Ge2AlTaO6 [R3, rhombohedral], 2D sheet, 2 ML | rev-vdW-DF2 | calculated band gap: 2.5 eV
Ca2ZrSnP2N2 [P2/m] | GGA-PBEsol | calculated band gap: 0.0 eV
PtTeSe4 [C2/m, monoclinic], 2D sheet, number of layers: 1 | DFT-LDA | calculated band gap: 0.6 eV
HfNiSi3 [Cmmm, orthorhombic] | HISS | calculated band gap: 0.0 eV
VRu8 [I4/mmm, tetragonal] | HSE03 | calculated band gap: 0.0 eV
YIrSn [Pnma], (001) surface, 8.0 Å film | HSE12s | calculated band gap: 0.0 eV
MgLaPd2Ge2, thin (10-10)-oriented layer, roughly 8 angstroms thick, using the ordered phase's crystallographic axes, outermost palladium atoms replaced by silver | HSE06 hybrid DFT | calculated band gap: 0.0 eV
TiSn2TaS8 [P2/m, monoclinic] | DFT-LDA | calculated band gap: 0.0 eV
CaIrNiP2 [I-4m2], (100) surface, 5.9 Å film | TM | calculated band gap: 0.0 eV
TaSnPt2Se8 [Pm, monoclinic], 2D sheet, 2 ML | optPBE-vdW | calculated band gap: 0.0 eV
Hf3ZrV4C6N2 [Pm, monoclinic] | HISS+SOC | calculated band gap: 0.0 eV
Hg3ZnSe4 (100) [I-42m, tetragonal], 6.0 Å slab | GAM | calculated band gap: 1.1 eV
Li2CaAg2As2 (11-20) [R-3m, rhombohedral], 11.0 Å slab | HSE06 hybrid DFT | calculated band gap: 0.4 eV
VH4O2Cl2 [C2/m] | HSE06 hybrid DFT (remark: not the ground state) | calculated band gap: 3.8 eV
SrHOI [Pnma] | r2SCAN meta-GGA | calculated band gap: 4.5 eV
ScNiC2 (100) [P4/nmm, tetragonal], 10.0 Å slab | DFT-LDA | calculated band gap: 0.0 eV
Ca2SnS4 [Pbam, orthorhombic] | sX-LDA | calculated band gap: 1.3 eV [measured: Ca2SnS4 (orthorhombic): band gap 2.32 eV]
LaScNi2Si2 (11-20) [P-3m1, trigonal], 6.2 Å slab | HISS | calculated band gap: 0.0 eV
CaCoS2 [Pmmn, orthorhombic] | GGA-PBEsol | calculated band gap: 0.0 eV
BaIr (11-20) [P63/mmc, hexagonal], 10.5 Å slab | HSE06 hybrid DFT | calculated band gap: 0.0 eV
NbPt2Pd6 (001) [C2/m, monoclinic], 17.7 Å slab | HISS | calculated band gap: 0.0 eV
SrYSe2F (101) [P4/nmm, tetragonal], 7.8 Å slab | HSE03 | calculated band gap: 2.0 eV
SrCa4O5 (010) [C2/m, monoclinic], 3.4 Å slab | DFT-LDA | calculated band gap: 3.0 eV
CsKCd2Sb2 [C2/m, monoclinic] | CAM-B3LYP | calculated band gap: 3.5 eV
LiCN4H2O [P-1, triclinic] | HSE06+D3 | calculated band gap: 5.6 eV
Ti6Ga2As (10-10) [P-62m, hexagonal], 12.1 Å slab | r2SCAN meta-GGA | calculated band gap: 0.0 eV
ScZr3Ru4 (10-10) [R-3m, rhombohedral], 3.9 Å slab | HSE06 hybrid DFT | calculated band gap: 0.0 eV
ThSb, (110) film, about 11 Å thick | HISS | calculated band gap: 0.0 eV
IrPTe (001) [P213, cubic], 6.0 Å slab | HSE06 hybrid DFT | calculated band gap: 1.0 eV
HfTa2Sn [P21/m, monoclinic] | r2SCAN meta-GGA | calculated band gap: 0.0 eV
Rb2TaF2Br4 (110) [C2/m, monoclinic], 17.8 Å slab | HSE03+SOC | calculated band gap: 0.0 eV
FeCo2 [P-3m1], (11-20) surface, 7.9 Å film | r2SCAN meta-GGA | calculated band gap: 0.0 eV